Q: What does HSE06 ΔSCF give for an O atom (bonded to 3 Zr at 2.06 to 2.29 Å; 3.2 Å from the defect's centre; 5.8 Å into the amorphous ZrO2 from the other interface) at an O vacancy (charge +1; spin moment 1 μB; 5.7 Å into the amorphous ZrO2 from the interface) in a stack of amorphous ZrO₂/amorphous Al₂O₃ heterostructure (remark: atoms' shifts narrowly missed their lab check; one small model of the interface; the mean of any spin-split line)?
A: The O 1s binding energy shift relative to the average inside the defect-free amorphous ZrO₂ is -0.02 eV.

Q: What does DD-RSH-CAM give for a B_{La} center in rhombohedral LaAlO₃?
A: The closest boron–oxygen distance, charge state +1 is 1.36 Å, the B off-site displacement, q = +1 is 1.58 Å, the closest boron–oxygen distance, charge state 0 is 1.36 Å, the B off-site displacement, q = 0 is 1.58 Å, the closest boron–oxygen distance, charge state -2 is 1.32 Å and the B off-site displacement, q = -2 is 0.81 Å.

Q: What does HSE give for an interstitial C atom close to the interface between SiO₂ and 4H-SiC(112̄0) (depth 6.3 Å in 4H-SiC (interface 2), coordination 1C+2Si for q = +2, 1C+3Si for q = -2) (remark: one site in one model; this method missed its lab check; includes rebonding)?
A: The vertical transition level for charge 0 to -1 above the VBM of 4H-SiC is 3.11 eV, the relaxation energy after the vertical transition from charge 0 to -1 is 0.76 eV, the vertical transition level for charge -1 to 0 above the VBM of 4H-SiC is 1.34 eV, the relaxation energy after the vertical transition from charge -1 to 0 is 1.01 eV and the offset ΔQ of the potential energy minima in the configuration coordinate diagram, 0/-1 is 11.7 amu^½ Å.

Q: What does r2SCAN with HSE06 band edges give for Ge on Pb's site in PbZrO3 (Pbam) (on the 4g site with 4 O neighbours at a mean 2.50 Å) (remark: such peaks were too low in GaN)?
A: The PL peak position for radiative hole capture by the -2 charge state is 2.41 eV.

Q: What does HSE give for an Y_{Ge} center in alpha-quartz GeO₂ (P3₁21) (charge +1, spin 1, about C1 symmetry, nucleus: O with 1 Ge at 1.81 Å and 1 Y at 2.44 Å, 2.91 Å from the atom with the most spin) (remark: a lower, rearranged state exists; the ground state is unsure)?
A: The isotropic ¹⁷O hyperfine constant A_iso is -23.4 MHz, the axial component of the ¹⁷O hyperfine tensor, (A∥ − A_iso)/2 is -67.6 MHz, the ¹⁷O CQ is -14.1 MHz, the nuclear quadrupole coupling asymmetry η is 0.75, the atomic spin population (Voronoi partitioning) is 0.919 electrons and the PAW-sphere s spin population of the atom is 0.013 electrons.

Q: What does HSE give for a Znᵢ center in zinc-blende CdTe (F4̄3m) (remark: a lower state may be missing; spin-orbit coupling matters here, and is left out; this method missed its lab check)?
A: The transition level ε(2+/0) measured from the VBM is 1.27 eV and the transition level ε(2+/0) measured down from the CBM is 0.31 eV.

Task: estimate the r²SCAN result for an O atom (bonded to 4 In; 2.73 Å from the defect) at an O vacancy holding one H (charge +1; as H on metal; the missing O was bonded to 4 In; nearest metals In at 2.1 Å, In at 2.1 Å, In at 2.4 Å, In at 2.5 Å and Ga at 3.4 Å) in indium gallium oxide (amorphous, 2 In per 1 Ga) (remark: such values missed their lab check; a learned potential made the glass).
Answer: nuclear quadrupole coupling constant C_Q of ¹⁷O 3.66 MHz and asymmetry parameter of the nuclear quadrupole interaction 0.66

Q: What does r2SCAN+rVV10 + harmonic transition-state theory on rescaled rev-vdW-DF2 geometries and vibrations give for diffusion of subsurface H toward the Ru(101̄1) surface (1.5 H/nm², most stable site at depth 2.15–4.3 Å → most stable subsurface site at depth ≤ 2.15 Å, no tunneling correction) (remark: the same calculation in rev-vdW-DF2 missed its lab check)?
A: The log₁₀[k(200 °C)/s⁻¹] is 6.8, the log₁₀[k(300 °C)/s⁻¹] is 7.9 and the log₁₀[k(400 °C)/s⁻¹] is 8.7.

Q: What does r²SCAN give for RuSi (Pm-3m) (under a constant hydrostatic tension of 2 GPa, in shear on (110) along [001], other stresses relaxed, stress and strain counted from the hydrostatic state) (remark: not checked against measurements; in r2SCAN an instability sets in before the peak)?
A: The theoretical shear strength at the first true-stress peak is 16.3 GPa and the engineering shear strain γm corresponding to the stress maximum is 28 %.

Q: What does r2SCAN on r2SCAN+rVV10 geometries give for the reaction Hf-O + NH3 → Hf-NH2 + H-O of one molecule with one Hf-O bond in amorphous-phase HfAl₂O₅ (one typical reaction site, bond length 2.12 Å, first shell of the attacked Hf: 6 O, of the leaving O: 2 Al and 1 Hf at 117° and 132° to the bond) (remark: the same calculation in r2SCAN+rVV10 missed its lab check on reaction energies; a learned potential made the glass; other bonds change too; the search is unsure in glasses with a metal; the attacked bond doesn't fully break)?
A: The overall reaction energy from the free gas molecule and guest-free glass to the product (negative if downhill) is 2.19 eV.

Task: estimate the r2SCAN with semicore states result for an O atom (bonded to 2 Ga at 1.77 to 1.82 Å) in amorphous mixed oxide of indium, gallium and zinc in the atomic proportions 2:3:1 (melt-quench model no. 7, without defects) (remark: such values missed their lab check; a learned potential made the glass).
Answer: nuclear quadrupole coupling constant C_Q of ¹⁷O 5.37 MHz

Task: estimate the GGA-PBEsol result for a single Co adatom on Cu(100) with Sb in a quarter of its top layer (remark: the same calculation in r2SCAN+rVV10 missed its lab check on metal adatoms; the adatom is metastable, as it's lower once it enters or rearranges the surface; the added element's arrangement is assumed).
Answer: adatom binding energy relative to the free atom (negative = bound) -3.326 eV

Task: estimate the HSE result for In on P's site in zinc-blende InP (F-43m) (charge 0, spin 1, about C3v symmetry, nucleus: P with 4 In at 2.55 to 2.56 Å, 8.37 Å from the atom with the most spin, mean of 6 alike) (remark: the isotropic part lacks core polarization).
Answer: A_iso(³¹P) 8.31 MHz and dipolar ³¹P hyperfine coupling T (A∥ = A_iso + 2T) 3.08 MHz

Task: estimate the r2SCAN with a full core hole result for an O atom (neighbours In at 2.08 Å (which has 5 O), Zn at 2.17 Å (4 O), In at 2.17 Å (5 O), In at 2.23 Å (6 O); 2.51 Å from the defect) at an O vacancy (charge 0; the missing O was bonded to 1 In, 1 Ga and 2 Zn; nearest metals Ga at 1.5 Å, Zn at 1.7 Å, Zn at 2.1 Å, In at 2.4 Å and Zn at 3.4 Å) in amorphous mixed oxide of indium, gallium and zinc in the atomic proportions 4:2:3 (1 eV broadening, energies calibrated against the measured ZnO peak) (remark: such values missed their lab check; a learned potential made the glass).
Answer: O K-edge absorption onset at a cross section of 0.25 Mb 531.25 eV, intensity-weighted mean energy of the O K-edge absorption (528–548 eV) 538.36 eV, photon energy of the 1st of 4 absorption maxima at the oxygen K edge 533.2 eV, absorption peak position E_peak at the O K edge (peak 2 of 4) 538.1 eV, position of the 3rd of 4 oxygen K-edge X-ray absorption peaks 540.3 eV and 4th peak energy in O K-XANES (of 4 peaks) 542.2 eV

Q: What does r2SCAN on a learned potential's geometries give for an extra C atom in amorphous TaC (mean over cells) (remark: the chain of hops may not join up in DFT; exchange with the host's own atoms wasn't searched, and may be easier; a learned potential made the glass)?
A: The average hop distance along the lowest-barrier percolating path is 1.2 Å.

Q: What does r²SCAN give for an O atom (bonded to 2 Ga and 1 Zn; 3.65 Å from the defect) at interstitial H (charge +1; as a hydroxyl; nearest metals Ga at 2.4 Å, Zn at 2.4 Å, Zn at 2.5 Å, Zn at 2.9 Å and Zn at 3.0 Å) in gallium zinc oxide (amorphous, 1 Ga per 2 Zn) (remark: such values missed their lab check; a learned potential made the glass; includes a lasting rearrangement of the glass)?
A: The nuclear quadrupole coupling constant C_Q of ¹⁷O is 4.49 MHz and the asymmetry parameter of the nuclear quadrupole interaction is 0.39.

Task: estimate the PBEsol on rescaled r2SCAN geometries result for the V_Nb–B complex in C1 Nb1 (Fm3̄m) (remark: not checked against measurements).
Answer: common logarithm of the vacancy content per matrix atom that puts half of the B in B–vacancy complexes at 100 °C -47.0, common logarithm of the vacancy content per matrix atom that puts half of the B in B–vacancy complexes at 400 °C -26.2 and common logarithm of the vacancy content per matrix atom that puts half of the B in B–vacancy complexes at 800 °C -16.6

Q: What does r²SCAN give for a single H atom inserted into amorphous W₆₄B₂₀N₁₆ (most stable position in a single cell, tungsten neighbors at 1.87, 1.95 and 1.95 Å) (remark: a learned potential made the glass)?
A: The Bader atomic charge q(H) is -0.45 e, the est. partial vol. of H is 2.2 Å3 and the maximum host-atom displacement (W atom) is 0.37 Å.

Q: What does HISS give for Pd on Zr's site in monoclinic ZrO2 (P21/c) (net spin 2 μB at charge +2 and 1 μB at charge +1, in a metastable form at charge +2) (remark: the same atoms are lower as another defect; from an extrapolated curve; such values missed their lab check)?
A: The lattice relaxation energy in charge state +2, starting from the relaxed structure of charge state +1 is 1.29 eV and the Huang–Rhys factor for lattice relaxation after the charge-state change +1 → +2, evaluated in charge state +2 is 33.

Task: estimate the r2SCAN+rVV10 result for the etch step *Al + *NH + HF(g) + HF(g) → *Al-F + *NH-H + HF(g) (HF splitting its H-F bond over Al and NH, with a second HF as the proton's relay) on AlN(101̄0) with coadsorbed NH₂ (one on each surface Al) and H (one on each surface N) (computational cell spanning 0.93 nm² in the surface plane) (remark: other bonds change too; the saddle covers only a later part of the step).
Answer: calculated gap between the highest occupied and lowest unoccupied levels of the thin slab at the TS, including surface states 4.06 eV

Q: What does ωB97M-V//r2SCAN+rVV10 give for Si₂Cl₆ on Ge(100)-(2×1) with each dimer atom capped by a single H (adsorbed without dissociation, 0.78/nm²) (remark: not checked against measurements)?
A: The adsorption energy (negative if bound) is -0.67 eV.

Task: estimate the HSE06 (partly with r2SCAN force constants) + T-matrix and Boltzmann transport result for a Rh_{Si} center in zinc-blende GeSi (ordered structure, neutral charge state with 1 unpaired electron, defect concentration 1×10²⁰ cm⁻³) (remark: the same calculation in r2SCAN missed its lab check; leaves out scattering by the defect's spin or reorientation; rough, as its electronic state depends on the k-points; the real, disordered material conducts heat much less well).
Answer: mean inverse phonon lifetime at 0.5 THz from the defect mass difference alone 0.010 ns⁻¹, mean inverse phonon lifetime at 1 THz from the defect mass difference alone 0.20 ns⁻¹, mean inverse phonon lifetime at 1.5 THz from the defect mass difference alone 1.4 ns⁻¹, mean inverse phonon lifetime at 2 THz from the defect mass difference alone 9.4 ns⁻¹, mean inverse phonon lifetime at 3 THz from the defect mass difference alone 45 ns⁻¹ and mean inverse phonon lifetime at 4 THz from the defect mass difference alone 21 ns⁻¹

Q: What does HSE give for Ga on As's site next to S on As's site in zinc-blende GaAs (F-43m) (charge +1, spin 1, about Cs symmetry, nucleus: As with 4 Ga at 2.45 to 2.47 Å, 4.02 Å from the atom with the most spin, mean of 2 alike) (remark: the ground state is unsure; the isotropic part lacks core polarization; in a test radical the isotropic part was over 25% off the all-electron value)?
A: The isotropic part of the ⁷⁵As hyperfine interaction is 18.6 MHz and the ⁷⁵As anisotropic HFCC (A∥ − A_iso)/2 is 11.8 MHz.

Q: What does HSE06//r2SCAN+rVV10 give for the removal of one surface atom as H2O(g) on initially bare α-quartz SiO2(0001), closed by siloxane bridges, after adsorbing 7.0 HCl per nm² (1.44 nm² cell) (remark: not checked against measurements; a rebuilt layer, which a real surface needn't reach; an upper bound)?
A: The minimum removal energy over the sites sampled, any ligands coming from the surface is 0.71 eV.